| compound | case | method | remark | equilibrium charge state for E_F = E_VBM of a-Si₃N₄ [e] | equilibrium defect charge in the n-type limit, E_F = E_C of amorphous Si₃N₄ [e] |
|---|---|---|---|---|---|
| an N dangling bond (backed by two Si) near the interface of SiO2 on Si3N4 | 2.9 Å into the amorphous Si3N4 from interface 2 | HISS | one site in one model; shallow levels aren't counted | 0.00 | -1 |
| near-interfacial V_N in an amorphous Al₂O₃/Si₃N₄ bilayer, both layers amorphous | d = 0.2 Å from interface 2 into a-Si₃N₄, first shell 2 Al / 2 Si | HISS | one site in one model; shallow levels aren't counted; the defect moves or rebonds away from this site; includes a wider rearrangement of the stack | 3 | -1 |